Computed values

| Compound | Space group | Case | Method | Remark | Result |
|---|---|---|---|---|---|
| O-covered cubic TaN(100) at a coverage of 10.4 O atoms/nm², starting from the clean surface | - | removal of one surface atom as TaO2(g), 0.77 nm² cell | r2SCAN+rVV10 | not checked against measurements; a lower structure may exist; a rebuilt layer, which a real surface needn't reach; an upper bound; r2SCAN+rVV10's magnetism here may be an artefact; the slab may be too thin; the starting surface has a lower form | removal energy (at the easiest site found, with any ligands taken from the surface) 9.37 eV |
| cubic WN | Pm$\bar{3}$m, #221 | osmium-for-nitrogen substitution, rich limits set by the pure elements or spontaneous vacancies, ignoring other compounds | DFT (r2SCAN) | not checked against measurements | solution energy (W-rich, Os from bulk Os) 2.42 eV; solution energy (N-rich, Os from bulk Os) 3.38 eV |
| amorphous Ga-Zn mixed oxide with a molar Ga-to-Zn ratio of 1:1 | - | O atom (bonded to 3 Ga at 1.86 to 1.90 Å) (the lower in coupling of 2 such), defect-free, quenched sample 3 | HSE06 on r2SCAN geometries | such values missed their lab check; a learned potential made the glass | quadrupole coupling C_Q of ¹⁷O 6.10 MHz |
| hydroxylated monoclinic ZrO2(-111), with 4.5 bridging OH per nm² | - | surface Zr atom (bonded to 6 O, and to Cl of the adsorbate; 1.5 Å below the adsorbate-free surface's top heavy atom; one of 2 alike) beside intact adsorbed AlCl3, coverage 0.75 per nm² | r2SCAN ΔSCF on r2SCAN+rVV10 geometries | its lab check passed, but had no case like this; a bond of the surface opens; less sure for a transition metal in a compound | core-level Zr 3d5/2 binding-energy shift (relative to the substrate's own line) 0.05 eV; initial-state part of the Zr 3d5/2 shift (relative to the substrate's own line) 0.00 eV; final-state (screening) part of the Zr 3d5/2 shift (relative to the substrate's own line) 0.05 eV |